Simulation summary

HfNb2CN2 (P-3m1) by PET-MAD-S 1.6 (machine-learned potential) => elastic stiffness coefficient c44 142.3 GPa
ordered MgAl0.25In0.75 (R-3m, #166) by PET-MAD-S 1.6 (machine-learned potential) => elastic stiffness coefficient c44 26.34 GPa, Γ-point frequency of the computational cell's topmost phonon branch 268.5 cm^-1, ΔE_mix vs. R-3m MgAl and R-3m MgIn 14.59 meV per atom, ν (Hill average) 0.306, v_L (polycrystal) 4.215 km s⁻¹, v_t (polycrystal) 2.230 km s⁻¹
Ru2Fe2PdNi3 (P4mm, #99) by MACE-MPA-0 (machine-learned potential) => elastic stiffness coefficient c44 132.4 GPa, ν (Hill average) 0.308
Mg8ZnCdO10 (R-3m) by SevenNet-l3i5 (machine-learned potential) => elastic stiffness coefficient c44 72.09 GPa, Γ-point frequency of the computational cell's topmost phonon branch 611.0 cm^-1
MnFeNi (I4mm, #107) by SevenNet-l3i5 (machine-learned potential) => elastic stiffness coefficient c44 161.9 GPa
CdHg2STe2 (P3m1, #156) by PET-MAD-S 1.6 (machine-learned potential) => elastic stiffness coefficient c44 10.42 GPa, ν (Hill average) 0.371, v_L (polycrystal) 2.921 km s⁻¹, v_t (polycrystal) 1.323 km s⁻¹, Θ_D (elastic) 139.8 K
Ga3Al2As3Sb2 (R3m, #160) by PET-OMat-S (machine-learned potential) => elastic stiffness coefficient c44 29.40 GPa
ZnSiN2 (R3m) by PET-OMAD-S+D3(BJ) (machine-learned potential) => elastic stiffness coefficient c44 73.42 GPa
Na2ZrMoO6 (R3, #146) by MACE-MPA-0 (machine-learned potential) => elastic stiffness coefficient c44 49.94 GPa, Γ-point frequency of the computational cell's topmost phonon branch 846.5 cm^-1, ν (Hill average) 0.269, v_L (polycrystal) 6.338 km s⁻¹, v_t (polycrystal) 3.563 km s⁻¹, Θ_D (elastic) 505.7 K
In2S3 (R-3c, #167) by DFT-PBEsol => elastic stiffness coefficient c44 20.34 GPa, ν (Hill average) 0.358, v_L (polycrystal) 4.805 km s⁻¹, v_t (polycrystal) 2.262 km s⁻¹, Θ_D (elastic) 270.7 K
CdTl3InAs4Se (R3m) by MACE-MPA-0+D3(BJ) (machine-learned potential) => elastic stiffness coefficient c44 9.92 GPa, Γ-point frequency of the computational cell's topmost phonon branch 206.4 cm^-1, ΔE_mix vs. R3m CdIn4As4Se and R3m CdTl4As4Se -0.619 meV per atom
IrCoCdSi (P4mm) by PET-OMat-S (machine-learned potential) => elastic stiffness coefficient c44 66.95 GPa, ν (Hill average) 0.307, v_L (polycrystal) 4.759 km s⁻¹, v_t (polycrystal) 2.514 km s⁻¹, Θ_D (elastic) 346.8 K
ordered InP0.5As0.5 (I-42d, #122) by DFT-PBEsol => elastic stiffness coefficient c44 39.89 GPa
RuFe2Pd (P4/mmm, #123) by MACE-MPA-0 (machine-learned potential) (remark: not the ground state) => elastic stiffness coefficient c44 108.2 GPa
B4 MgS by PET-MAD-S 1.6 (machine-learned potential) => elastic stiffness coefficient c44 18.00 GPa, ν (Hill average) 0.347, v_L (polycrystal) 6.386 km s⁻¹, v_t (polycrystal) 3.093 km s⁻¹, Θ_D (elastic) 365.4 K
ordered InP0.2As0.8 (I-4m2, #119) by DFT-PBEsol => elastic stiffness coefficient c44 36.45 GPa, ν (Hill average) 0.295, estimated Vickers hardness (empirical correlation) 4.135 GPa, v_L (polycrystal) 4.164 km s⁻¹, v_t (polycrystal) 2.245 km s⁻¹, Θ_D (elastic) 246.7 K
Al2NP (R3m) by DFT-PBEsol => elastic stiffness coefficient c44 48.26 GPa, ν (Hill average) 0.322, estimated Vickers hardness (empirical correlation) 6.799 GPa, v_L (polycrystal) 7.890 km s⁻¹, v_t (polycrystal) 4.047 km s⁻¹, Θ_D (elastic) 547.9 K
InGaSeTe (R3m) by PET-MAD-S 1.6+D3(BJ) (machine-learned potential) => elastic stiffness coefficient c44 10.40 GPa
HP3-SiS2 by SevenNet-l3i5+D3(BJ) (machine-learned potential) => elastic stiffness coefficient c44 35.31 GPa, ν (Hill average) 0.215, v_L (polycrystal) 4.731 km s⁻¹, v_t (polycrystal) 2.849 km s⁻¹, Θ_D (elastic) 338.2 K
CoPtNi (I4mm, #107) by PET-OMat-S (machine-learned potential) => elastic stiffness coefficient c44 124.1 GPa, ν (Hill average) 0.283, v_L (polycrystal) 4.841 km s⁻¹, v_t (polycrystal) 2.663 km s⁻¹, Θ_D (elastic) 379.8 K
HfWN2 (P-6, #174) by SevenNet-0 (machine-learned potential) => elastic stiffness coefficient c44 52.63 GPa, ν (Hill average) 0.406, v_L (polycrystal) 4.751 km s⁻¹, v_t (polycrystal) 1.887 km s⁻¹, Θ_D (elastic) 281.8 K
Ta2VC3 (I4/mmm, #139) by MACE-MPA-0 (machine-learned potential) => elastic stiffness coefficient c44 164.1 GPa
BaCu2PAs (I4mm, #107) by PET-MAD-S 1.6 (machine-learned potential) => elastic stiffness coefficient c44 34.32 GPa, ν (Hill average) 0.302, v_L (polycrystal) 4.109 km s⁻¹, v_t (polycrystal) 2.186 km s⁻¹, Θ_D (elastic) 268.0 K
BaSrNbTiO6 (P4/nmm) by MACE-MPA-0 (machine-learned potential) => elastic stiffness coefficient c44 80.32 GPa, Γ-point frequency of the computational cell's topmost phonon branch 704.6 cm^-1
In2GaAsSb2 (P3m1) by DFT-PBEsol (remark: doubtful) => elastic stiffness coefficient c44 21.71 GPa, ν (Hill average) 0.316, estimated Vickers hardness (empirical correlation) 3.105 GPa
CoCu (P-6m2, #187) by PET-OMat-S (machine-learned potential) => elastic stiffness coefficient c44 48.66 GPa
Hf2GeSiO8 (I-4, #82) by SevenNet-l3i5 (machine-learned potential) => elastic stiffness coefficient c44 72.48 GPa, ν (Hill average) 0.324, v_L (polycrystal) 6.602 km s⁻¹, v_t (polycrystal) 3.370 km s⁻¹, Θ_D (elastic) 518.1 K
TaW3CN3 (P3m1, #156) by PET-OMat-S (machine-learned potential) => elastic stiffness coefficient c44 215.3 GPa, Γ-point frequency of the computational cell's topmost phonon branch 670.7 cm^-1
MoCoNiCu (I-4m2, #119) by PET-OMat-S (machine-learned potential) => elastic stiffness coefficient c44 103.7 GPa, ν (Hill average) 0.348, v_L (polycrystal) 5.685 km s⁻¹, v_t (polycrystal) 2.741 km s⁻¹, Θ_D (elastic) 400.3 K
Ti3NiO6 (R3) by PET-OMat-S (machine-learned potential) => elastic stiffness coefficient c44 65.85 GPa, ν (Hill average) 0.342
Ba2TiNbO6 (P4/mmm, #123) by SevenNet-0 (machine-learned potential) => elastic stiffness coefficient c44 82.88 GPa, Γ-point frequency of the computational cell's topmost phonon branch 513.4 cm^-1
Fe3Co2Ni (P-3m1, #164) by SevenNet-l3i5 (machine-learned potential) => elastic stiffness coefficient c44 47.13 GPa, ν (Hill average) 0.255, v_L (polycrystal) 4.184 km s⁻¹, v_t (polycrystal) 2.399 km s⁻¹, Θ_D (elastic) 356.9 K